Computed values

diffusion of subsurface B toward the Si-terminated PtSi(011) surface, b < a < c, B coverage 1.3 nm⁻², from the lowest-energy site at 2.37–4.73 Å depth to that at ≤ 2.37 Å | BEEF-vdW + harmonic transition-state theory on rescaled rev-vdW-DF2 geometries and vibrations (remark: not checked against measurements; a host atom moved far off its site) | lg(k/s⁻¹) at 200 °C: 1.9 | lg(k/s⁻¹) at 300 °C: 3.8 | lg(k/s⁻¹) at 400 °C: 5.2
outward B diffusion at the Si/Ti-terminated (131) facet of C54-TiSi2, axes a < b < c, 1.4 B atoms/nm², from its most stable site 2.15 to 4.3 Å deep to that up to 2.15 Å deep | BEEF-vdW + harmonic transition-state theory on rescaled rev-vdW-DF2 geometries and vibrations (remark: not checked against measurements; the saddle leads to a state with a displaced host atom) | lg(k/s⁻¹) at 200 °C: 7.0 | lg(k/s⁻¹) at 300 °C: 8.0 | lg(k/s⁻¹) at 400 °C: 8.8
C in-diffusion at Rh(211) (stepped surface), 1.4 C/nm², most stable site at depth ≤ 2.15 Å → most stable site at 2.15–4.3 Å depth | rev-vdW-DF2 + harmonic transition-state theory (remark: this method missed its lab check) | lg(k/s⁻¹) at 200 °C: -9.1 | lg(k/s⁻¹) at 300 °C: -5.3 | lg(k/s⁻¹) at 400 °C: -2.6
amorphous Si52N56H16 (a model of Si-rich SiN:H at 13 at.% H concentration), reaction Si-H + HBr → Si-Br + H2 of one molecule with one Si-H bond, local environment of one 1.48 Å bond selected for an energetically low transition state: target Si linked to 1 H and 3 N, outgoing H to 1 Si | transition-state theory on r2SCAN+rVV10 (remark: not checked against measurements; the glass is a bond-switching model; may be several orders of magnitude too high; no tunnelling or back reaction) | log₁₀ k (k in s⁻¹, from the reactant complex, 25 °C): -4.8 | base-10 logarithm of the per-bond reaction rate in s⁻¹ under equilibrium with the gas phase (p = 1 bar, T = 25 °C): -5.7
amorphous Ga2O3 network, reaction Ga-O + H2 → Ga-H + H-O of one molecule with one Ga-O bond, attack on Ga bonded to 5 O, cleaving one typical 1.84 Å bond to O that links 3 Ga, at 99° and 129° to that bond | transition-state theory on r2SCAN+rVV10 (remark: not checked against measurements; a learned potential made the glass; other bonds change too; the search is unsure in glasses with a metal; reducing the cations instead may be far more favourable; the attacked bond doesn't fully break; no tunnelling or back reaction) | log₁₀ k (k in s⁻¹, from the reactant complex, 400 °C): -3.7 | base-10 logarithm of the per-bond reaction rate in s⁻¹ under equilibrium with the gas phase (p = 1 bar, T = 400 °C): -9.7 | log₁₀ k (k in s⁻¹, from the reactant complex, 900 °C): 2.8 | base-10 logarithm of the per-bond reaction rate in s⁻¹ under equilibrium with the gas phase (p = 1 bar, T = 900 °C): -2.8
H-free amorphous silicon oxycarbide with 9 at.% C (Si42C10O64 model), reaction Si-C + H2S → Si-SH + H-C of one molecule with one Si-C bond, at a representative 1.88 Å Si–C bond, with the attacked Si coordinated by 2 O and 2 C, and the leaving C by 4 Si at 87°, 109° and 139° to that bond | transition-state theory on r2SCAN+rVV10 (remark: not checked against measurements; the glass is a bond-switching model; may be several orders of magnitude too high; no tunnelling or back reaction) | log₁₀ k (k in s⁻¹, from the reactant complex, 25 °C): -26.8 | base-10 logarithm of the per-bond reaction rate in s⁻¹ under equilibrium with the gas phase (p = 1 bar, T = 25 °C): -27.0
inward hopping of P atoms at the Ti5Si3(0001) surface with Si/Ti termination, 2.1 P/nm², most stable surface site → most stable subsurface site within the top 2.15 Å | BEEF-vdW + harmonic transition-state theory on rescaled rev-vdW-DF2 geometries and vibrations (remark: not checked against measurements) | lg(k/s⁻¹) at 200 °C: -12.3 | lg(k/s⁻¹) at 300 °C: -7.9 | lg(k/s⁻¹) at 400 °C: -4.9
amorphous CaMgSi2O6 network, reaction Si-O + NH3 → Si-NH2 + H-O of one molecule with one Si-O bond, local geometry of one site picked for a low-energy final state: 1.65 Å bond from the attacked Si (4 O ligands) to the leaving O (bound to 1 Si and 2 Mg, angles to the bond 113° and 125°) | transition-state theory on r2SCAN+rVV10 (remark: not checked against measurements; a learned potential made the glass; other bonds change too; may be several orders of magnitude too high; the search is unsure in glasses with a metal; includes the molecule's move from another atom, where it may react more easily; no tunnelling or back reaction) | log₁₀ k (k in s⁻¹, from the reactant complex, 25 °C): -25.3
migration of the F atom deeper into ScSi at its Sc-terminated (010) surface, axes c < a < b, the most weakly bound atom of an adsorbed layer of 10.3 F atoms/nm² (6 per cell), with the others left on the surface, from its most stable site up to 2.15 Å deep to that 2.15 to 4.3 Å deep | rev-vdW-DF2 + harmonic transition-state theory (remark: not checked against measurements; metastable, as a structure with another adatom moved lies lower; a whole plane shifted sideways, so it may depend on the slab's size; a lower minimum on the outer side makes the barrier from there higher; the saddle leads to a state with a displaced host atom; the saddle leads to a state with another adatom moved) | lg(k/s⁻¹) at 200 °C: -0.1 | lg(k/s⁻¹) at 300 °C: 2.1 | lg(k/s⁻¹) at 400 °C: 3.7
amorphous GeS2 network, reaction Ge-S + H2S → Ge-SH + H-S of one molecule with one Ge-S bond, site selected for a low-lying product state, Ge–S distance 2.42 Å, first shell of 2 S for the attacked Ge and 2 Ge for the leaving S, Ge–S–Ge = 89° | transition-state theory on r2SCAN+rVV10 (remark: not checked against measurements; a learned potential made the glass; may be several orders of magnitude too high; leaves out any barrier to the bond's final parting; no tunnelling or back reaction) | log₁₀ k (k in s⁻¹, from the reactant complex, 25 °C): 7.5 | base-10 logarithm of the per-bond reaction rate in s⁻¹ under equilibrium with the gas phase (p = 1 bar, T = 25 °C): -9.1
nitrogen in-diffusion at Mo(111), 9.7 nitrogen adatoms per square nanometer (5 per cell), all left on the surface but the most weakly bound, which moves from its best buried site no deeper than 2.15 Å to its best site 2.15 to 4.3 Å deep | rev-vdW-DF2 + harmonic transition-state theory (remark: not checked against measurements; the layer reconstructs the surface, and other reconstructions may be lower; metastable, as a structure with one of the layer's atoms under the surface lies lower; a whole plane shifted sideways, so it may depend on the slab's size; a lower minimum on the outer side makes the barrier from there higher; the saddle leads to a state with another adatom moved) | lg(k/s⁻¹) at 200 °C: -0.3 | lg(k/s⁻¹) at 300 °C: 2.1 | lg(k/s⁻¹) at 400 °C: 3.7
amorphous Hf2Si2O5N2 network, reaction Si-O + H2 → Si-H + H-O of one molecule with one Si-O bond, for a typical Si–O bond of 1.66 Å, with 2 O and 2 N neighbors on the attacked Si and 1 Si and 2 Hf on the leaving O, whose other bonds make angles of 92° and 97° with this bond | transition-state theory on r2SCAN+rVV10 (remark: not checked against measurements; a learned potential made the glass; other bonds change too; may be several orders of magnitude too high; the search is unsure in glasses with a metal; the highest of 2 saddles; no tunnelling or back reaction) | log₁₀ k (k in s⁻¹, from the reactant complex, 25 °C): -23.5 | base-10 logarithm of the per-bond reaction rate in s⁻¹ under equilibrium with the gas phase (p = 1 bar, T = 25 °C): -46.8
inward diffusion of H at the Si-terminated ZrSi2(021) surface, axes c < a < b, 1.6 H atoms/nm², from its most stable site up to 2.58 Å deep to that 2.58 to 5.16 Å deep, no tunneling | RPBE + harmonic transition-state theory on rescaled rev-vdW-DF2 geometries and vibrations (remark: not checked against measurements) | lg(k/s⁻¹) at 200 °C: 8.0 | lg(k/s⁻¹) at 300 °C: 8.9 | lg(k/s⁻¹) at 400 °C: 9.5
migration of the N atom deeper into NiAl at its Al-terminated (100) surface, 1.5 N/nm², most stable surface site → most stable subsurface site within the top 2.15 Å | rev-vdW-DF2 + harmonic transition-state theory (remark: not checked against measurements) | lg(k/s⁻¹) at 200 °C: -10.4 | lg(k/s⁻¹) at 300 °C: -6.4 | lg(k/s⁻¹) at 400 °C: -3.5
amorphous GeSe, reaction Ge-Se + CH3OH → Ge-OCH3 + H-Se of one molecule with one Ge-Se bond, at one 2.41 Å bond picked for a low transition state and for a low product, with the attacked Ge bonded to 1 Se and 3 Ge, and the leaving Se to 2 Ge at an angle of 113° to the bond | transition-state theory on r2SCAN+rVV10 (remark: not checked against measurements; a learned potential made the glass; may be several orders of magnitude too high; the attacked bond doesn't fully break; no tunnelling or back reaction) | log₁₀ k (k in s⁻¹, from the reactant complex, 25 °C): -12.6 | base-10 logarithm of the per-bond reaction rate in s⁻¹ under equilibrium with the gas phase (p = 1 bar, T = 25 °C): -12.6
nitrogen in-diffusion at Pt(111), 10.6 nitrogen adatoms per square nanometer (5 per cell), all left on the surface but the most weakly bound, which moves from its best buried site no deeper than 2.15 Å to its best site 2.15 to 4.3 Å deep | BEEF-vdW + harmonic transition-state theory on rescaled rev-vdW-DF2 geometries and vibrations (remark: not checked against measurements) | lg(k/s⁻¹) at 200 °C: 1.8 | lg(k/s⁻¹) at 300 °C: 3.8 | lg(k/s⁻¹) at 400 °C: 5.2